First-principles data

GeSe2 in non-crystalline form, one Ne atom by rev-vdW-DF2 on r²SCAN+rVV10 geometries (remark: not checked against measurements; a learned potential made the glass; in some cells the top is approximate, as no saddle converged) → median permeation barrier over 5 cells (highest point on the lowest-barrier path through the glass, relative to the free gas) 0.41 eV, median of ETS − E_min for diffusion over 5 cells (TS: highest point of the easiest path through the glass, min: lowest-energy site) 0.49 eV